When monoclinic Mg$_{13}$Rh [C2/m] is calculated with r2SCAN, the interband ε2 (0.5 eV) is 79, the interband ε2 (0.75 eV) is 77, the interband ε2 (1 eV) is 79, the interband ε2 (1.25 eV) is 60, the interband ε2 (1.5 eV) is 40 and the interband ε2 (2 eV) is 20.
We ran r2SCAN+rVV10 on CsGa3I8 [C2/m] and found that its computed least direct gap with spin-orbit coupling is 2.24 eV.